Within r2SCAN meta-GGA, the (100) facet of BiTi2 in I4/mmm, No. 139 (8.1 Å slab) (remark: doubtful: the cells may differ in a second way, such as a distortion that only some of them made, so their differences needn't come from the stated change) is found to have a surface energy of 1.35 J/m2. Within r2SCAN meta-GGA, the (100) facet of paramontroseite vanadium dioxide (18.5 Å slab) is found to have a surface energy of 0.50 J/m2. Within SG4, the (110) surface of NiAu5In4 in C2/m (11.8 Å film) (remark: doubtful: it includes the strain energy of another functional's geometry) is found to have a surface energy of 0.87 J/m2. The (110) facet of ScY2Mg in P4mm, No. 99 (12.4 Å slab) was studied in r2SCAN+D3(BJ)-ATM, where its surface energy equals 1.15 J/m2. The (110) facet of MoV2 in I4/mmm, No. 139 (12.8 Å slab) was studied in WC (remark: doubtful: it includes the strain energy of another functional's geometry), where its surface energy equals 2.77 J/m2. Within PBEsol+SOC, the (100) surface of Au2Zn2In in P4/mbm (7.8 Å film) is found to have a surface energy of 0.85 J/m2. Within DFT (PBEsol), the (11-20) surface of WMoCrC3 in P3m1 (5.7 Å film) is found to have a surface energy of 3.77 J/m2. Within DFT (PBEsol), the (101) facet of triuranium silicide (U3Si) in I4/mcm, No. 140 (7.3 Å slab) is found to have a surface energy of 2.01 J/m2. The (100) facet of Al8Ti in I4/mmm, No. 139 (8.6 Å slab) was studied in EAM (force field), where its surface energy equals 0.90 J/m2. Within WC, the (100) facet of ordered In0.4Ga0.6As0.2Sb0.8 in Imm2, No. 44 (8.7 Å slab) (remark: doubtful: it includes the strain energy of another functional's geometry) is found to have a surface energy of 0.50 J/m2. The (110) facet of Au4RhY5 in P4/mmm, No. 123 (9.9 Å slab) was studied in r2SCAN meta-GGA, where its surface energy equals 1.06 J/m2. Within HSE12s, the (10-11) facet of Mo5Ta2 in R-3m, No. 166 (7.6 Å slab) (remark: doubtful: it includes the strain energy of another functional's geometry) is found to have a surface energy of 3.66 J/m2. Within HSE06 hybrid DFT, the (100) facet of Al2In3N2P3 in Imm2, No. 44 (3.8 Å slab) is found to have a surface energy of 0.62 J/m2. The (010) facet of SnAu2BaS4 in I222, No. 23 (11.5 Å slab) was studied in MS0 (remark: doubtful: it includes the strain energy of another functional's geometry), where its surface energy equals 0.10 J/m2. Within r2SCAN+rVV10, the (100) facet of Ag2SrGeSi in I4mm, No. 107 (8.7 Å slab) is found to have a surface energy of 1.18 J/m2. The (010) surface of AuSn4Sb3 in Pmn21 (8.0 Å film) was studied in HSE06 hybrid DFT (remark: doubtful: it includes the strain energy of another functional's geometry), where its surface energy equals 0.34 J/m2. Within r2SCAN meta-GGA, the (100) facet of VZrSe4 in P21, No. 4 (11.1 Å slab) (remark: doubtful: it includes the strain energy of another functional's geometry) is found to have a surface energy of -0.02 J/m2. The (110) facet of BiGaPt2Zr2 in I-42d, No. 122 (6.7 Å slab) was studied in DFT (PBEsol), where its surface energy equals 1.72 J/m2. The (111) surface of Cs2PoI6 in Fm-3m (13.5 Å film) was studied in DFT-LDA (remark: doubtful: it includes the strain energy of another functional's geometry), where its surface energy equals 0.09 J/m2. The (100) facet of Hg2CdS3 in Cmc21, No. 36 (18.6 Å slab) was studied in rSCAN (remark: doubtful: it includes the strain energy of another functional's geometry), where its surface energy equals 0.22 J/m2. The (110) surface of TaO2 in I41/a (6.8 Å film) was studied in DFT (PBEsol), where its surface energy equals 0.93 J/m2. Within HSE06 hybrid DFT, the (100) facet of RbCl3 in P-1, No. 2 (22.0 Å slab) (remark: doubtful: the cell may not be fully relaxed) is found to have a surface energy of 0.06 J/m2. Within WC, the (10-10) facet of ruthenium monoboride (RuB) in P63/mmc, No. 194 (12.3 Å slab) (remark: doubtful: it includes the strain energy of another functional's geometry) is found to have a surface energy of 2.35 J/m2. Within DFT (PBEsol), the (100) facet of GaCuPt4 in C2/m, No. 12 (22.0 Å slab) is found to have a surface energy of 1.99 J/m2.